With r2SCAN+SOC, we obtain for orthorhombic BeSe3Te2Zn4 (space group #44) (uniaxial strain ∥ [010]: -0.5%) a volume of 23.8 Å³/atom.
Calculations on K2NiF4-type rubidium tetrafluorozincate with hybrid DFT (HSE06) yield a volume of 17.1 Å³/atom.
Calculations on 2H-vanadium ditelluride (space group #194) with hybrid DFT (HSE06) yield a net magnetic moment of 0.35 μB/atom.
Calculations on rhombohedral AlBGa3N5 (space group #160) with DFT (r2SCAN) (remark: without LO-TO splitting) yield a highest zone-center phonon frequency of 1109 cm-1.
Calculations on hcp Al (space group P63/mmc) (-1.6% uniaxial strain along [0001]) with vdW-DF2 yield a calculated band gap of 0.00 eV. As measured, unstrained Al (phase not stated) has a band gap of 0 eV (a metal, no gap).
Calculations on MnFeSe2 (space group P-4m2) (on the lattice of MnFeS2) with vdW-DF-cx (remark: doubtful) yield a density of states within about 0.2 eV of the Fermi level of 0.602 states/eV per atom, a mean Fermi velocity of 2.108 10⁵ m/s, a spin polarisation near the Fermi level of -17.34 % and a largest spin moment on one atom of 2.539 μB.
With PET-OMat-S (machine-learned potential), we obtain for orthorhombic BaSrZnAs2 (barium strontium zinc arsenide) (space group #36) a bulk modulus of 38 GPa.
Calculations on rhombohedral Li2HfI6 (lithium hafnium iodide) (space group #148) with rVV10 (remark: without LO-TO splitting) yield a highest zone-center phonon frequency of 229 cm-1.
Calculations on monoclinic BrCa2IO (space group #12) with DFT (PBEsol) yield a calculated smallest direct gap of 3.902 eV.
Calculations on SiSn (space group Pmma) (+3.6% biaxial strain in the (001) plane) with DFT (PBEsol) yield an energy relative to the unstrained cell of 17.51 meV/atom and a mean in-plane stress, positive in tension of 2.971 GPa.
Calculations on rhombohedral GaSnO2 (gallium tin oxide) (space group #166) with DFT (PBEsol) yield an elastic constant C33 of 357.7 GPa, an elastic constant C44 of 28.27 GPa, a Drude plasma energy (mean over directions) of 6.385 eV, a Drude plasma energy (in the basal plane) of 7.698 eV, a resistivity times mean free path, ρλ (mean over directions) of 16.75 10⁻¹⁶ Ω m² and a resistivity times mean free path, ρλ (in the basal plane) of 11.63 10⁻¹⁶ Ω m².
Calculations on tetragonal Y2HfNbSi2 (yttrium hafnium niobium silicide) (space group #115) (in the Y2TaNbSi2 lattice) with DFT (PBEsol) yield a phonon-limited resistivity at 300 K of 70.5 μΩ cm.